At the PBEsol level, Na2ScSbSe4 (P2/m, #10) shows a modulus of rigidity (Hill average) of 26.16 GPa, an isotropic Young's modulus in the Voigt–Reuss–Hill (VRH) scheme of 65.20 GPa, an isotropic Poisson ratio (VRH) of 0.246, a speed of sound (longitudinal, polycrystalline) of 4.119 km/s and a speed of sound (shear waves, polycrystal) of 2.391 km/s.

According to PET-OMat-S+D3(BJ) (machine-learned potential), Cd2Mn2SSe3 (P1, #1) has a modulus of rigidity (Hill average) of 12.80 GPa, an isotropic Young's modulus in the Voigt–Reuss–Hill (VRH) scheme of 35.53 GPa, an isotropic Poisson ratio (VRH) of 0.387, a speed of sound (longitudinal, polycrystalline) of 3.776 km/s, a speed of sound (shear waves, polycrystal) of 1.619 km/s and a Debye temperature from elastic constants of 184.7 K.